Computed values

r2SCAN+rVV10, for the best-conducting or the mean polarisation run on NdNiGa2 (space group Cmmm, No. 65) (remark: above a zero of ε1 at 2.08 eV that is too damped to count) finished: energy of the lowest plasmon for the best-conducting or the mean polarisation = 13.70 eV
r2SCAN, for the best-conducting or the mean polarisation run on HfNiBi (space group F-43m, No. 216) (remark: above a zero of ε1 at 1.24 eV that is too damped to count) finished: energy of the lowest plasmon for the best-conducting or the mean polarisation = 14.03 eV